| Crystal | System | Theory | Remark | Result |
|---|---|---|---|---|
| gaseous Zr(OiPr) | name: isopropoxozirconium | G0W0@ωB97X-D3(BJ)//ωB97X-D3(BJ) | not checked against measurements | IE of occupied level 1, numbered from the top with degenerate levels merged 5.8 eV; IE of occupied level 2, numbered from the top with degenerate levels merged 6.3 eV; IE of occupied level 3, numbered from the top with degenerate levels merged 6.7 eV; IE of occupied level 4, numbered from the top with degenerate levels merged 11.1 eV; IE of occupied level 5, numbered from the top with degenerate levels merged 13.3 eV; IE of occupied level 6, numbered from the top with degenerate levels merged 13.9 eV |
| gaseous GaMe(NMe3) | name: methyl(trimethylamine)gallium | G0W0@ωB97X-D3(BJ)//ωB97X-D3(BJ) | - | IE of occupied level 1, numbered from the top with degenerate levels merged 6.9 eV |